| Compound | Symmetry | System | Theory | Remark | Result |
|---|---|---|---|---|---|
| hexagonal Hf₄C₂SbTe | P6̄m2 | nitrogen on the carbon site, 1-in-8 replacement | rVV10 | - | substitutional energy -0.95 eV |
| Cu2GeSTe2 | Cm | - | r2SCAN | - | electronic density of states near the Fermi level (within about 0.4 eV) 0.291 states/eV per atom |
| VSnPtS6 | Cm | sheet, 1 layer | PBEsol | - | largest atomic spin magnetic moment 1.283 μB |
| KTeOF3 | P21 | In substituting for Te, 25% In | PBEsol | - | total spin magnetic moment of the cell 1 μB; largest atomic spin magnetic moment 0.856 μB |
| YNi4ZnSn2 | R-3m | (11-20) surface, 4.2 Å film | PBEsol | - | surface formation energy 1.41 J/m^2 |
| Cr3Se4 | P-1 | V substituting for Cr (site 1 of 2), 1 in 12 | r2SCAN | - | substitutional energy -0.72 eV |
| hexagonal KZnSb(112̄0) | P6₃/mmc | film thickness 6.7 Å | r2SCAN | - | surface formation energy 0.48 J/m^2 |
| Hg2SnSiAs4 | I-4 | - | r2SCAN | - | atomic volume 26.2 Å3/atom |
| monoclinic Ca₆S₅(010) | C2/m | film thickness 17.9 Å | LDA | - | computed minimum vertical band gap 0.420 eV |
| hexagonal IrAl₃ | P6₃/mmc | - | rMGGAC | - | electronic density of states near the Fermi level (within about 0.4 eV) 0.179 states/eV per atom |
| rhombohedral GeI₂ | R3̄m | tellurium on the iodine site (site 2 of 3), dopant: Te, 16.7% | optPBE-vdW | doubtful | total spin magnetic moment of the cell 0.277 μB; largest atomic spin magnetic moment 0.065 μB |
| WIr | - | (110)-oriented film, parent-cubic {100} orientation, thickness of about 8 Å, with replacement of the outermost iridium by cobalt | mBEEF | - | electronic density of states near the Fermi level (within about 0.2 eV) 0.743 states/eV per atom; spin polarization ratio near the Fermi energy -18.73 %; largest atomic spin magnetic moment 1.615 μB |
| Y2RuF2 | I4/mmm | (100) surface, 7.0 Å film | PBEsol | - | surface formation energy 1.22 J/m^2 |
| Ta4Ir5Zn | P4/mmm | - | PET-OMat-S (machine-learned potential) | - | formation energy per atom -0.54 eV/atom |
| trigonal MnNi₃Ga₂ | P3̄m1 | - | PET-OMat-S (machine-learned potential) | - | lowest zone-center optical phonon frequency (negative if imaginary) 79.84 cm-1 |
| UBi2O6 | P-3m1 | (11-20) surface, 7.7 Å film | HSE06 | - | surface formation energy 0.34 J/m^2 |
| hexagonal MoNi₂ | P6/mmm | - | EAM (force field) | - | atomic volume 13.1 Å3/atom |
| orthorhombic Sc₄Sb₃Te | Cmmm | - | r2SCAN | - | a-axis length 8.325 Å; b lattice parameter 11.76 Å; c lattice constant 4.158 Å |
| monoclinic AcHO₂(100) | P2₁ | film thickness 4.2 Å | PBEsol | - | CBM depth below vacuum 1.51 eV |
| trigonal Hf₆BGe₂ | P31m | tungsten on the hafnium site (14-fold site), 1-in-18 replacement | PBEsol | - | electronic density of states near the Fermi level (within about 0.4 eV) 0.512 states/eV per atom |
| tetragonal Ni₅Au₄ | I4/mmm | - | PBEsol | - | density ρ 14.93 g/cm^3; mean nearest-neighbour (NN) spacing 2.515 Å; a-axis length 7.954 Å; c lattice constant 3.803 Å; average distance between Au and its 12 nearest neighbours 2.711 Å |
| tetragonal Rh₃BSn | I4/mcm | antimony on the tin site, 1-in-6 replacement | r2SCAN | - | a-axis length 5.722 Å; c lattice constant 8.520 Å; avg. dopant–NN distance (8 neighbors) 2.719 Å; relative change in volume per atom 0.178 % |
| cubic CoV(110) | Pm3̄m | film thickness 10.1 Å | N12 | - | computed band gap Eg 0.00 eV |
| tetragonal Ti₂Ni₉Zn | P4/mmm | neutral nickel-on-titanium antisite defect, supercell size: 48 atoms, reference: pure elements | PET-OMat-S (machine-learned potential) | - | E_f 2.46 eV |